First-principles data

DFT-r2SCAN run on ZrNiCuSi2 (I-4m2), +1.2% uniaxial strain along [100] (remark: without LO-TO splitting) finished: highest Γ-point phonon frequency = 505 1/cm
DFT-PBEsol run on YC8 (P6/mmm) (remark: without LO-TO splitting) finished: highest Γ-point phonon frequency = 1500 1/cm
DFT-HSE06 run on GeSe2 (I4_1/amd) (remark: without LO-TO splitting) finished: highest Γ-point phonon frequency = 167 1/cm
DFT-PBEsol run on C15 Co2Nb, +3% biaxial strain in the (001) plane, other dimensions held (remark: without LO-TO splitting) finished: highest Γ-point phonon frequency = 321 1/cm